DFT results

HSE gives Mg3Sb2 [P-3m1] a theoretical band gap of 0.62 eV. Experiment gives it a band gap of 0.8 eV.
GGA-PBE gives BiCs2F6Tl [Fm-3m, No. 225] a magnetization M of 0.00 Bohr magnetons per atom.
r²SCAN predicts that CuScSeSrTe2 [Cmcm, No. 63] has a magnetization M of 0.00 Bohr magnetons per atom.
r²SCAN gives CaF2 [P42/mnm, No. 136] a magnetization M of 0.00 Bohr magnetons per atom.
LAK predicts that CsNa3P2Rb2 [P3m1, No. 156] has a mean atomic volume of 34.0 Å^3/atom.
HSEsol gives AsRbZn [P63/mmc, No. 194] a magnetization M of 0.00 Bohr magnetons per atom.
r²SCAN gives CsGaS6Sn2 [P1, No. 1] a ρ of 3.72 g/cm^3, a decomposition energy ΔEd (compound minus competing phases) of -10 meV atom⁻¹ and an atomization energy per atom of 3.58 eV per atom.
r²SCAN gives MoPd6Zr [P4/mmm, No. 123] a ρ of 11.07 g/cm^3, a decomposition energy ΔEd (compound minus competing phases) of 62 meV atom⁻¹, an atomization energy per atom of 4.91 eV per atom and a density of states at the Fermi level of 0.47 per eV per atom.
r²SCAN predicts that Ba3Ga2O5Cl2 [I4/mmm] has an O p character of the valence band edge of 95 %.
r2SCAN linear response, mean field predicts that NiAs-type MnSe has a Néel temperature in the mean-field approximation (linear response) of 631 K.
r2SCAN+rVV10 predicts that CNORb [Ama2, No. 40] has a ρ of 3.02 g/cm^3, a decomposition energy ΔEd (compound minus competing phases) of -7 meV atom⁻¹ and an atomization energy per atom of 5.16 eV per atom.
r²SCAN gives FeMo3S4 [P-1, No. 2] a current spin polarization along the optimal direction of 0.0 %, a maximum altermagnetic spin splitting of 0.00 eV and an average altermagnetic spin splitting of 0.000 eV.
rev-vdW-DF2 predicts that AuOTl [Cmmm, No. 65] has a magnetization M of 0.00 Bohr magnetons per atom.
HSE gives Cl7ScZr2 [P312, No. 149] a theoretical lowest direct bandgap of 0.68 eV.
GGA-PBE gives AlMgPr [P-62m, No. 189] (remark: 4f moments left out) a magnetization M of 0.00 Bohr magnetons per atom.
r2SCAN+rVV10 gives RbLi2Br3 [Cc] a mean atomic volume of 29.0 Å^3/atom.
r²SCAN gives Co7Fe16Y6 [Fm-3m, No. 225] a theoretical band gap of 0.00 eV.
r2SCAN+rVV10 predicts that Cs2NiP2 [Cmcm, No. 63] has a magnetization M of 0.00 Bohr magnetons per atom.
r2SCAN+U+rVV10 predicts that Cl3FeGa [P-1, No. 2] has a ρ of 3.39 g/cm^3.
r²SCAN gives I2Mo2Se [P1, No. 1] (spin polarization neglected) a ρ of 5.89 g/cm^3 and an atomization energy per atom of 3.73 eV per atom.
r2SCAN+U predicts that MnVCl6 [C2] has a magnetization M of 0.75 Bohr magnetons per atom.
r2SCAN+U+rVV10 gives Cl3CrRb [Pm-3m, No. 221] a mean atomic volume of 24.3 Å^3/atom.
GGA-PBEsol predicts that Ge4V4Zr3 [I4/mmm, No. 139] has a ρ of 7.21 g/cm^3 and a density of states at the Fermi level of 0.42 per eV per atom.
HSEsol predicts that AsBe2Na2P [Pmma, No. 51] has a magnetization M of 0.00 Bohr magnetons per atom.